Simulation summary

Within DFT-PBE, monoclinic Ni₅CuB₄ [C2/m] is found to have a magnetic moment of 0.00 μB/atom.
Within DFT-r2SCAN, orthorhombic NpBeB₄ [Pbam] (remark: the magnetic order is undecided) is found to have a magnetic moment of 0.53 μB/atom.
trigonal Na₃CuFe₂O₆ [P3̄m1] was studied in r2SCAN+U (remark: the magnetic order is undecided), where its magnetic moment equals 0.00 μB/atom.
Within DFT-r2SCAN, cubic Cs₂ReBr₆ [Fm3̄m] is found to have a magnetic moment of 0.00 μB/atom.
Within DFT-r2SCAN, tetragonal AgSrSF [P4/nmm] is found to have a magnetic moment of 0.00 μB/atom.
Within DFT-r2SCAN, tetragonal BaCaTi₂O₆ [I4mm] is found to have a magnetic moment of 0.00 μB/atom.
Within r2SCAN+rVV10, monoclinic MoSeCl₃ [C2/c] is found to have a magnetic moment of 0.00 μB/atom.
Within DFT-PBE, orthorhombic Cs₂MgSiO₄ [Cmc2₁] is found to have a magnetic moment of 0.00 μB/atom.
tetragonal Ba₃CaAu₂Bi₂ [P4₂/mcm] was studied in r2SCAN+rVV10, where its magnetic moment equals 0.00 μB/atom.
PbCl2-type SrF₂ was studied in r2SCAN0, where its magnetic moment equals 0.00 μB/atom.
hexagonal SmRu₂ [P6/mmm] was studied in DFT-PBE (remark: 4f moments left out), where its magnetic moment equals 0.00 μB/atom.
KSbSiS4 [P21] was studied in DFT-PBE, where its magnetic moment equals 0.00 μB/atom.
triclinic (N₂S₃)(AsF₆)₂ [P1] was studied in r2SCAN+D4, where its magnetic moment equals 0.00 μB/atom.
Within DFT-r2SCAN, Ca2MnO3Cl [P4/nmm] is found to have a magnetic moment of 0.00 μB/atom.
AcMnSiF [P4/nmm] was studied in DFT-r2SCAN, where its magnetic moment equals 0.00 μB/atom.
Within DFT-r2SCAN, tetragonal Tl₂HgF₄ [P4/mmm] is found to have a magnetic moment of 0.00 μB/atom.
tetragonal Ca₃La₂Os [P4/mmm] was studied in DFT-r2SCAN, where its magnetic moment equals 0.05 μB/atom.
rhombohedral Ba₄CoO₅ [R3̄m] was studied in r2SCAN+U, where its magnetic moment equals 0.00 μB/atom.
Within r2SCAN+U, monoclinic Tl₄Cr₈O₂₅ [Cm] is found to have a magnetic moment of 0.00 μB/atom.
Within r2SCAN+rVV10, CsSiIO6 [P312] is found to have a magnetic moment of 0.00 μB/atom.
Within DFT-r2SCAN, tetragonal MnFeBeSi [I4̄m2] is found to have a magnetic moment of 0.63 μB/atom.
Within DFT-r2SCAN, orthorhombic Ta₃V₂Os₃ [Pmm2] is found to have a magnetic moment of 0.00 μB/atom.
monoclinic NaCaC₂N [Cm] was studied in DFT-PBEsol, where its magnetic moment equals 0.00 μB/atom.
orthorhombic KLu₂F₇ [Cmmm] was studied in DFT-r2SCAN, where its magnetic moment equals 0.00 μB/atom.